When a free-standing 0.74 nm thick (111) film of NiAl (Pm-3m) (9 atomic layers, both faces Al-terminated, with 7.1 O atoms/nm² adsorbed in an ordered layer on the top face, 300 K, current along [10-1], by projection on atomic spheres) is calculated with DFT (r2SCAN), the layer-resolved ballistic conductance fraction (layer 6 from the top, Ni plane) is 25.6 %, the layer-resolved ballistic conductance fraction (layer 7 from the top, Al plane) is 2.8 %, the layer-resolved ballistic conductance fraction (layer 8 from the top, Ni plane) is 19.3 % and the layer-resolved ballistic conductance fraction (layer 9 from the top, Al plane) is 3.4 %.
We ran HSE06 on r2SCAN geometries on an In atom (bonded to 4 O; 3.28 Å from the defect) at an O vacancy holding one H (charge -1; as H on metal; the missing O was bonded to 2 Ga and 1 Zn; nearest metals Zn at 1.6 Å, Ga at 1.8 Å, Ga at 1.9 Å, Zn at 3.2 Å and In at 3.3 Å) in InGaZnO$_4$ (amorphous) (remark: such values missed their lab check, which had only other elements; a learned potential made the glass; it may ionize in a larger cell; metals trap two of the electrons, and in HSE06 such forms are almost never as stable as charge +1) and found that its QCC C_Q for In-115 is -237 MHz.
We ran TASK on r2SCAN geometries on heavily doped Ge (Fd-3m) with Bi substituting for 1.56% of the host atoms (6.8×10²⁰ cm⁻³) (non-SOC calculation, ordered array of neutral impurities, host at its undoped r2SCAN lattice constants, conduction band edge defined at L) (remark: not checked against measurements) and found that its doping-induced shift of the lowest level of the split conduction band edge is -0.288 eV, its spectral weight carried by the lowest level arising from the conduction-band-edge splitting is 19 %, its energy of the second-lowest split conduction-band-edge level in the doped crystal relative to the undoped edge is -0.039 eV and its spectral weight carried by the second-lowest level arising from the conduction-band-edge splitting is 74 %.
We ran r2SCAN-D4//ωB97X-D3(BJ) on gaseous VOBr3 (name: tribromooxovanadium) (remark: not checked against measurements) and found that its vertical IP is 10.41 eV, its first adiabatic ionization energy is 10.47 eV, its vertical EA is 2.64 eV, its adiabatic electron affinity (AEA) is 3.17 eV and its vertical detachment energy of the anion is 3.46 eV.
When substitutional Ni in diamond cubic Si (total magnetic moment 1 μB for q = -1 and 2 μB for q = -2) is calculated with DD-r2SCAN (remark: the spin is unsure; such values missed their lab check), the structural relaxation energy of the q = -1 state from the atomic positions of the q = -2 state is 0.12 eV, the S (q = -1, from the q = -2 geometry) is 5.8, the 1D effective phonon energy ħΩ, charge -1, -1/-2 CCD is 21 meV, the structural relaxation energy of the q = -2 state from the atomic positions of the q = -1 state is 0.12 eV, the S (q = -2, from the q = -1 geometry) is 5.8 and the 1D effective phonon energy ħΩ, charge -2, -1/-2 CCD is 21 meV.
When the reaction AlHCl2* → AlCl2* + H* on Al/Ir-terminated IrAl(110) is calculated with optB88-vdW//rev-vdW-DF2 (remark: this method puts whole depositions too far uphill; a bond is so stretched that an adsorbate may be little more than its pieces), the energy change of the surface reaction, each species adsorbed on its own is 0.01 eV.
We ran r2SCAN+rVV10 on a single Pt adatom on Pt(111) with the in-plane lattice compressed by 1.5% in both directions (remark: the program warned about an electronic state) and found that its shortest distance to an Pt atom at the transition state of the lowest-barrier hop is 2.50 Å, its perpendicular height at the transition state for the most favourable hop, referenced to the clean surface's highest atom is 1.92 Å, its Bader charge at the saddle point of the lowest-barrier hop is -0.02 e and its abs(μ$_{spin}$) on the adatom (Hirshfeld, easiest-hop saddle) is 0.00 Bohr magnetons.
We ran DFT (r2SCAN) on polar orthorhombic HfO$_2$ (space group Pca2_1) with 3.12% of the cations replaced by Gd and 3.12% by Nb (no applied stress, Hf$_{30}$GdNbO$_{64}$ quasirandom supercell (one configuration), homogeneous reversal via polar-spacer layer interchange) (remark: not checked against measurements) and found that its E$_{reversed}$ − E$_{initial}$ (dopants fixed in place) is 0.6 meV per formula unit and its spontaneous polarization P$_s$ (half the switched charge along c) is 51.8 μC/cm².
When the reaction SiClI2* → SiI2* + Cl* on Si-terminated tetragonal WSi2(112) is calculated with rev-vdW-DF2 (remark: this method missed its lab check; no saddle was found on the path), the energy barrier of the proposed pathway from the adsorbed reactant is 0.15 eV.
We ran hybrid DFT (HSE06) on Sc on Hf's site in monoclinic HfO2 (P21/c) (in its lowest form at each charge) (remark: not checked against measurements) and found that its lowest eigenvalue of the elastic dipole tensor in charge state -1, with the Fermi level at the VBM (positive for lattice expansion) is -1.2 eV, its intermediate principal double-force moment of the defect (elastic dipole, positive = expansive), charge -1, Fermi level at the top of the valence band is -1.0 eV and its elastic dipole tensor, max. principal value (q = -1, E$_F$ at VBM, > 0 for expansion) is 3.6 eV.
When the reaction O-H* + Hf(NEtMe)4 → O-Hf(NEtMe)3* + HNEtMe (Hf(NEtMe)4 = tetrakis(ethylmethylamido)hafnium) on a-Ta$_2$O$_5$ with an OH site density of 4.7 sites/nm² (A = 1.27 nm², P = 10 Pa) is calculated with transition-state theory on rev-vdW-DF2//r2SCAN+rVV10 (remark: this method missed its lab check on sticking probabilities; an upper limit; crowded by its periodic images; no saddle was found; one patch of a glass that a learned potential made; the slab has a lower form), the log10(net TOF / s⁻¹) at 150 °C, without competing reactions is 4.1, the log10(net TOF / s⁻¹) at 250 °C, without competing reactions is 4.1, the log10(net TOF / s⁻¹) at 350 °C, without competing reactions is 4.0 and the log10(net TOF / s⁻¹) at 450 °C, without competing reactions is 4.0.
We ran hybrid DFT (HSE06) on interstitial F in rhombohedral Bi2Te3 (R-3m) (remark: a lower state may be missing; spin-orbit coupling matters here, and is left out; this method missed its lab check) and found that its (+/-) CTL above the VBM is 0.28 eV and its (+/-) CTL below the CBM is 0.55 eV.
We ran r2SCAN+rVV10 on a surface Ti atom (bonded to 6 Si, and to N of the adsorbate; 0.1 Å below the adsorbate-free surface's top heavy atom) beside adsorbed atomic N on bare C54-phase TiSi$_2$(001) (coverage 0.64 × 10¹⁴ cm⁻²) (remark: the thin slab distorts; the surface is metastable, as it has a lower form) and found that its minimum Ti–Si bond length is 2.48 Å, its maximum Ti–Si bond length is 2.84 Å and its substrate–adsorbate bond distance d(Ti–N) is 2.28 Å.
When the aqueous-phase reaction [Cd(H$_2$O)$_7$]²⁺ + C$_2$H$_7$NO → [Cd(C$_2$H$_7$NO)(H$_2$O)$_4$]²⁺ + 3 H$_2$O (ligand, in any protonation state: ethanolamine) is calculated with r2SCAN-D4/SMD//B3LYP-D4 with 12 explicit outer waters (remark: the same calculation in ωB97M-V/SMD missed its lab check; the method's mean absolute error on like measurements is 1.9 log units), the log10 of the stability constant at 25 °C is 4.8.
When the Sb monomer on monolayer MoS$_2$ is calculated with r2SCAN+rVV10, the adatom–S bond length (shortest) at the most stable site is 2.39 Å, the vertical distance above the outermost atom of the clean surface, at the minimum-energy site is 2.38 Å, the Bader charge at the preferred adsorption site is 0.29 e and the abs(μ$_{spin}$) on the adatom (Hirshfeld, lowest site) is 0.86 Bohr magnetons.
We ran HISS + transition-state theory with a kT/h prefactor on a dangling bond on an O atom bonded to two Hf, near the interface between amorphous HfO$_2$ and 1L WS$_2$ (1.1 Å into the amorphous HfO2 from interface 2, total charge 0, reaction: O-H + H′2 → O-H′ + HH′) (remark: one path at one site in one model; not checked against measurements) and found that its log10(k$_f$/s⁻¹) with zero-point energy correction at 125 °C is -24.3, its log10(k$_f$/s⁻¹) with zero-point energy correction at 400 °C is -8.8, its zero-point-corrected log10 of the reverse reaction rate in s⁻¹ at 125 °C is -24.4 and its zero-point-corrected log10 of the reverse reaction rate in s⁻¹ at 400 °C is -8.9.